NH on the hydroxylated (0001) face of alpha-phase Al₂O₃ bearing 15.3 bridging OH nm⁻², coverage 0.73 per nm², reacted: NH2 (with H from the surface, on O) / ωB97M-V//r²SCAN+rVV10 (remark: not checked against measurements; other products may be lower) / adsorption energy with surface reaction, referenced to the gas-phase molecule (exothermic negative): -2.14 eV
N₂O on Si(110) terminated by one H atom per surface Si atom, coverage 0.80 per nm², reacted: split into N2 (unbound) and O (on Si), 1 N-O bond opened / r²SCAN+rVV10 (remark: not checked against measurements; other products may be lower) / adsorption energy with surface reaction, referenced to the gas-phase molecule (exothermic negative): -3.97 eV
O₃ adsorbed on the α-cristobalite SiO₂ (101) surface with 2.4 OSiMe3 nm⁻² and 2.4 OH nm⁻², coverage 0.61 per nm², reacted: CH3O3 (with CH3 from the surface, on Si), 1 O-O bond opened and 1 O-O bond formed / RPBE-D3//r²SCAN+rVV10 (remark: not checked against measurements; one of several forms of this termination; other products may be lower) / adsorption energy with surface reaction, referenced to the gas-phase molecule (exothermic negative): -2.48 eV
bare m-HfO₂(1̄11) with adsorbed H₂S, coverage 0.76 per nm², reacted: split into SH (on Hf) and H (on O), 1 S-H bond opened / ωB97M-V//r²SCAN+rVV10 (remark: not checked against measurements; other products may be lower) / adsorption energy with surface reaction, referenced to the gas-phase molecule (exothermic negative): -1.67 eV